InB₄P₅ (Imm2) by HSE06 (remark: doubtful) -> calculated smallest direct gap 0.276 eV
ScHAt₂ (P6₃/mmc), on the lattice of YHAt2 by TASK -> calculated smallest direct gap 2.607 eV